Simulation summary

Crystal & System & Functional & Ea relative to separately adsorbed reactants [eV] \\
\hline
hydrogenation of the surface acac ligand to Hacac* by H2O*, leaving OH*, on Ru(0001) & Hacac: acetylacetone (enol), acac: acetylacetonate & RPBE//rev-vdW-DF2 & 0.30 \\